[r²SCAN on HSE06 geometries] wurtzite gallium nitride, (Fe_Ga + In_Ga) complex, charge 0, spin 5/2, about Cs symmetry, nucleus: Ga with 4 N at 1.94 to 1.95 Å, 3.17 Å from the atom with the most spin, mean of 2 alike (remark: the isotropic part lacks core polarization; in a test radical the isotropic part was over 25% off the all-electron value): isotropic ⁶⁹Ga hyperfine coupling a = 7.07 MHz, axial ⁶⁹Ga hyperfine coupling b (A∥ = a + 2b) = 0.98 MHz